Within r2SCAN+U, Ba3Fe2WO9 (P-3m1) (at 600 K) is found to have a median free path of the heat carriers of 9.3 nm, a median vg of heat-carrying phonons of 2.8 km/s and a τ_median of heat-conducting phonons of 3.0 ps.
cubic MgZn3Se4 (#215) (at 300 K) was studied in r²SCAN, where its median free path of the heat carriers equals 100 nm, its median vg of heat-carrying phonons equals 2.1 km/s and its τ_median of heat-conducting phonons equals 46 ps.
Within r²SCAN, tetragonal Ba2Fe2OS2F2 (#139) (at 300 K) is found to have a median free path of the heat carriers of 19 nm, a median vg of heat-carrying phonons of 2.4 km/s and a τ_median of heat-conducting phonons of 8.8 ps.
Within r²SCAN, monoclinic NaSrBO3 (sodium strontium orthoborate) (#14) (at 300 K) is found to have a median free path of the heat carriers of 6.8 nm, a median vg of heat-carrying phonons of 2.8 km/s and a τ_median of heat-conducting phonons of 2.4 ps.
monoclinic CsIn5S8 (#12) (at 300 K) was studied in r²SCAN, where its median free path of the heat carriers equals 2.8 nm, its median vg of heat-carrying phonons equals 1.7 km/s and its τ_median of heat-conducting phonons equals 1.9 ps.
monoclinic YOF (yttrium oxyfluoride) (#14) (at 300 K) was studied in r²SCAN, where its median free path of the heat carriers equals 16 nm, its median vg of heat-carrying phonons equals 3.1 km/s and its τ_median of heat-conducting phonons equals 5.1 ps.
Within r2SCAN+U, trigonal ErCrTeO6 (#163) (at 300 K) is found to have a median free path of the heat carriers of 63 nm, a median vg of heat-carrying phonons of 3.0 km/s and a τ_median of heat-conducting phonons of 19 ps.
Within r²SCAN, antiperovskite Ca3BiN (Pm-3m) (at 300 K) is found to have a median free path of the heat carriers of 9.2 nm, a median vg of heat-carrying phonons of 2.6 km/s and a τ_median of heat-conducting phonons of 7.9 ps.
chalcopyrite NaPN2 (I-42d) (at 600 K) was studied in r²SCAN, where its median free path of the heat carriers equals 24 nm, its median vg of heat-carrying phonons equals 4.8 km/s and its τ_median of heat-conducting phonons equals 4.2 ps.
Within r2SCAN+rVV10, triclinic CsSnS3 (#2) (at 300 K) is found to have a median free path of the heat carriers of 18 nm, a median vg of heat-carrying phonons of 1.8 km/s and a τ_median of heat-conducting phonons of 9.5 ps.
Within r2SCAN+rVV10, monoclinic PtSeS (#11) (at 300 K) is found to have a median free path of the heat carriers of 130 nm, a median vg of heat-carrying phonons of 2.7 km/s and a τ_median of heat-conducting phonons of 36 ps.
A15 V3Rh (at 300 K) was studied in r²SCAN, where its median free path of the heat carriers equals 62 nm, its median vg of heat-carrying phonons equals 2.5 km/s and its τ_median of heat-conducting phonons equals 29 ps.
Within r²SCAN, cubic perovskite BaRuO3 (Pm-3m) (at 600 K) is found to have a median free path of the heat carriers of 5.6 nm, a median vg of heat-carrying phonons of 3.2 km/s and a τ_median of heat-conducting phonons of 2.5 ps.
orthorhombic Li2GeO3 (lithium metagermanate) (#36) (at 600 K) was studied in r²SCAN, where its median free path of the heat carriers equals 18 nm, its median vg of heat-carrying phonons equals 3.3 km/s and its τ_median of heat-conducting phonons equals 5.4 ps.
SnF4 (I4/mmm) (at 600 K) was studied in r2SCAN+rVV10, where its median free path of the heat carriers equals 4.8 nm, its median vg of heat-carrying phonons equals 5.0 km/s and its τ_median of heat-conducting phonons equals 1.0 ps.
L12 Mn3Ge (Pm-3m) (at 300 K) was studied in r²SCAN, where its median free path of the heat carriers equals 15 nm, its median vg of heat-carrying phonons equals 2.4 km/s and its τ_median of heat-conducting phonons equals 6.0 ps.
Within r²SCAN, α-gallium nitride (at 600 K) is found to have a median free path of the heat carriers of 140 nm, a median vg of heat-carrying phonons of 4.0 km/s and a τ_median of heat-conducting phonons of 27 ps.
orthorhombic sodium tantalate (#62) (at 300 K) was studied in r²SCAN, where its median free path of the heat carriers equals 7.5 nm, its median vg of heat-carrying phonons equals 2.9 km/s and its τ_median of heat-conducting phonons equals 2.4 ps.
cubic perovskite strontium metasilicate (at 600 K) was studied in r²SCAN, where its median free path of the heat carriers equals 10 nm, its median vg of heat-carrying phonons equals 4.6 km/s and its τ_median of heat-conducting phonons equals 2.6 ps.
Within r²SCAN, cubic TiFeIrAl (#216) (at 300 K) is found to have a median free path of the heat carriers of 91 nm, a median vg of heat-carrying phonons of 3.3 km/s and a τ_median of heat-conducting phonons of 22 ps.
Within r2SCAN+rVV10, orthorhombic SrGeSe2 (#26) (at 300 K) is found to have a median free path of the heat carriers of 12 nm, a median vg of heat-carrying phonons of 1.9 km/s and a τ_median of heat-conducting phonons of 6.4 ps.
hexagonal LuGaO3 (#185) (at 300 K) was studied in r²SCAN, where its median free path of the heat carriers equals 140 nm, its median vg of heat-carrying phonons equals 3.1 km/s and its τ_median of heat-conducting phonons equals 36 ps.
Within r²SCAN, rhombohedral RuIrF6 (#148) (at 600 K) is found to have a median free path of the heat carriers of 23 nm, a median vg of heat-carrying phonons of 3.2 km/s and a τ_median of heat-conducting phonons of 6.5 ps.
Within r2SCAN+U, triclinic CdV2(P2O7)2 (#2) (at 300 K) is found to have a median free path of the heat carriers of 3.5 nm, a median vg of heat-carrying phonons of 2.4 km/s and a τ_median of heat-conducting phonons of 1.5 ps.
Within r²SCAN, ZnBe2S3 (Fdd2) (at 600 K) is found to have a median free path of the heat carriers of 120 nm, a median vg of heat-carrying phonons of 3.7 km/s and a τ_median of heat-conducting phonons of 26 ps.
Within r²SCAN, cubic K2ThTeO6 (#225) (at 300 K) is found to have a median free path of the heat carriers of 19 nm, a median vg of heat-carrying phonons of 2.9 km/s and a τ_median of heat-conducting phonons of 7.0 ps.
zinc-blende boron phosphide (at 600 K) was studied in r²SCAN, where its median free path of the heat carriers equals 220 nm, its median vg of heat-carrying phonons equals 6.5 km/s and its τ_median of heat-conducting phonons equals 33 ps.
trigonal ZnS (zinc sulfide) (#156) (at 300 K) was studied in r²SCAN, where its median free path of the heat carriers equals 310 nm, its median vg of heat-carrying phonons equals 2.7 km/s and its τ_median of heat-conducting phonons equals 110 ps.
Within r2SCAN+U, triclinic Co2B2O5 (cobalt pyroborate) (#2) (at 300 K) is found to have a median free path of the heat carriers of 35 nm, a median vg of heat-carrying phonons of 3.4 km/s and a τ_median of heat-conducting phonons of 8.6 ps.
orthorhombic FeAl2 (#70) (at 300 K) was studied in r²SCAN, where its median free path of the heat carriers equals 20 nm, its median vg of heat-carrying phonons equals 3.7 km/s and its τ_median of heat-conducting phonons equals 5.0 ps.
tetragonal Ce2CdO2Se2 (#137) (at 600 K) was studied in r²SCAN, where its median free path of the heat carriers equals 7.3 nm, its median vg of heat-carrying phonons equals 2.2 km/s and its τ_median of heat-conducting phonons equals 4.4 ps.
orthorhombic Ca3BCNCl2 (#62) (at 300 K) was studied in r²SCAN, where its median free path of the heat carriers equals 11 nm, its median vg of heat-carrying phonons equals 2.6 km/s and its τ_median of heat-conducting phonons equals 4.3 ps.